Calculated properties

rubidium nickel sulfide (Rb$_{2}$Ni$_{3}$S$_{4}$) (Fmmm)
functional: PBE
theoretical least direct gap: 0.90 eV

Y$_{3}$SiTe$_{6}$ (P$\bar{1}$)
functional: HSE06
theoretical least direct gap: 1.18 eV

RbSiF$_{5}$ (Pc)
functional: PBE0
theoretical least direct gap: 10.26 eV
density: 3.27 g/cm³
energy above competing phases: 18 meV/atom

lanthanum manganese iron sulfide (La$_{3}$MnFeS$_{7}$) (P6$_{3}$)
functional: r2SCAN
theoretical least direct gap: 1.20 eV

rubidium silver selenide (RbAg$_{3}$Se$_{2}$) (C2/m)
functional: HSE06
theoretical least direct gap: 0.87 eV

Li$_{2}$CdGeS$_{4}$ (Pmn2$_{1}$)
functional: HSE06
theoretical least direct gap: 3.46 eV
lab value: optical gap = 3.1 eV (diffuse-reflectance spectroscopy)

zinc gallium aluminum telluride (ZnGaAlTe$_{4}$) (I$\bar{4}$)
functional: HSE06
theoretical least direct gap: 1.75 eV

cesium lithium tungsten oxide (CsLiWO$_{4}$) (F$\bar{4}$3m)
functional: PBE
theoretical least direct gap: 4.48 eV